First-principles data

## C₂H₁₂ClNNa₂O₈P₂ (P2₁/m)
r²SCAN+rVV10 results
calculated energy band gap of an isolated layer: 5.33 eV

## C8H2Cl2O4Zn (P21/c)
DFT-HSE06 results
calculated energy band gap of an isolated layer: 4.04 eV

## C₁₄H₁₀CdN₆S₂ (P-1)
DFT-HSE06 results
calculated energy band gap of an isolated layer: 2.93 eV

## Al₂P₂Se₆ (R3)
DFT-HSE06 results
calculated energy band gap of an isolated layer: 1.34 eV

## AsP₃ (Pm)
DFT-HSE06 results
calculated energy band gap of an isolated layer: 2.54 eV

## CrPSe₄ (C2/m)
DFT-HSE06 results
calculated energy band gap of an isolated layer: 1.38 eV

## Eu(NO3)(OH)2 (P21)
DFT-HSE06 results
calculated energy band gap of an isolated layer: 3.33 eV

## lutetium oxybromide (P4/nmm)
DFT-HSE06 results
calculated energy band gap of an isolated layer: 5.82 eV

## gadolinium oxybromide (P4/nmm)
DFT-HSE06 results
calculated energy band gap of an isolated layer: 5.94 eV

## Ta2Se3S (P-1)
r²SCAN+rVV10 results
calculated energy band gap of an isolated layer: 0.00 eV

## vanadium diselenide (P6₃/mmc)
DFT-HSE06 results
calculated energy band gap of an isolated layer: 0.89 eV

## iron tantalum telluride FeTaTe₃ (P2₁/m)
DFT-HSE06 results
calculated energy band gap of an isolated layer: 0.41 eV

## HfZr2Se6 (P-31m)
DFT-HSE06 results
calculated energy band gap of an isolated layer: 1.21 eV

## sodium rhenium chloride Na₂ReCl₆ (R-3)
DFT-HSE06 results
calculated energy band gap of an isolated layer: 3.22 eV

## Co3TeO8 (R-3m)
r²SCAN+U+rVV10 results
calculated energy band gap of an isolated layer: 0.00 eV
calculated single-layer bandgap for one spin direction: 2.75 eV

## tungsten diselenide (P6₃mc)
DFT-HSE06 results
calculated energy band gap of an isolated layer: 2.02 eV

## Sn₃S₂Cl₂ (C2/m)
DFT-HSE06 results
calculated energy band gap of an isolated layer: 2.59 eV

## AgCrP₂Se₆ (C2)
DFT-HSE06 results
calculated energy band gap of an isolated layer: 1.78 eV

## silver cobalt fluoride AgCo₂F₁₂ (P-1)
DFT-HSE06 results
calculated energy band gap of an isolated layer: 1.88 eV

## V₂CTe₂ (P-3m1)
r²SCAN+rVV10 results
calculated energy band gap of an isolated layer: 0.00 eV

## CrOF (Cmcm)
r²SCAN+U+rVV10 results
calculated energy band gap of an isolated layer: 2.47 eV

## radium osmium fluoride RaOs₂F₁₂ (P-1)
r²SCAN+rVV10 results
calculated energy band gap of an isolated layer: 2.22 eV
calculated smallest direct gap of the isolated layer: 2.22 eV
calculated Eg (monolayer, with SOC): 1.84 eV

## MnGa2Cl8 (Pc)
DFT-HSE06 results
calculated energy band gap of an isolated layer: 5.33 eV

## molybdenum(VI) oxide (Cmcm)
DFT-HSE06 results
calculated energy band gap of an isolated layer: 1.12 eV